Computed values

PBE+D3(BJ) predicts that Sb substituting for Ge (site 2 of 3) in Ge3Si3N8 (Pm) (1 in 6) (remark: doubtful: it includes the strain energy of another functional's geometry) has an energy of substitution of 4.01 eV.
GGA-PBE predicts that Y4As2S3 (P-6m2) has an enthalpy of formation of -1.65 eV per atom.
GGA-PBEsol predicts that Nb substituting for Zr (site 2 of 3) in HfZr2N3 (P-3m1) (8.33% Nb) has a DOS near EF (about ±0.4 eV) of 0.320 states/eV per atom.
GGA-PBE predicts that a (1 1 0) slab of L10 FeNi (7.1 Å film) has a magnetization M of 1.74 μB/atom.